Computed values

formula	case	method	remark	ΔETS relative to the clean surface (gas-phase reference for both) [eV]
MoOCl₄* → MoOCl₃* + Cl* on Mo(110) already carrying 10.7 × 10¹⁴ NH/cm²	periodic surface cell of 1.12 square nanometres	rev-vdW-DF2	this method missed its lab check on clean surfaces' barriers; the layer rearranges into a higher form than its reference, and a lower one may exist; the clean surface's value is doubtful	2.92
splitting of adsorbed H₂ into 2 adsorbed hydrogen atoms on the ruthenium (0001) surface bearing 2.5 acetylacetonate groups per square nanometer	1.59 nm² cell, acac: acetylacetonate	rev-vdW-DF2	this method missed its lab check on clean surfaces' barriers; the clean surface's cell may differ in width	0.02